1. Cs2SiCl3F3 (space group Fmm2): PBEsol (remark: doubtful: the cell and its end members may not have kept one structure) Cs$_{2}$SiF$_{6}$–Cs$_{2}$SiCl$_{6}$ mixing energy (Fm-3m endmembers as reference) 12.53 meV atom⁻¹